First-principles data

Formula & Case & Theory & Remark & Result \\
\hline
Pca2_1 HfO$_{2}$ (111) slab in vacuum (8 cation layers) & polar axis c, in-plane lattice relaxed, with areas as cut, bare & r²SCAN+rVV10 & not checked against measurements & parent bulk phase energy with the monoclinic (P21/c) bulk set to zero 44.8 meV per cation; vacuum level step across the film (positive-polarization side minus negative-polarization side) -3.83 eV \\
unsupported c-ZrO$_{2}$(111) film (P$\bar{4}$3m, 3 cation layers) & bare, held to its symmetry & PBEsol on r²SCAN+rVV10 geometries & not checked against measurements & parent bulk phase energy with the monoclinic (P21/c) bulk set to zero 100.1 meV per cation \\
Pca2_1 Hf$_{0.5}$Zr$_{0.5}$O$_{2}$ (001) slab in vacuum (4 cation layers) & polar axis c, Hf and Zr in alternate planes, in-plane lattice relaxed, with areas as cut, bare, faces named by its polarization as cut & PBEsol on r²SCAN+rVV10 geometries & not checked against measurements & parent bulk phase energy with the monoclinic (P21/c) bulk set to zero 55.8 meV per cation \\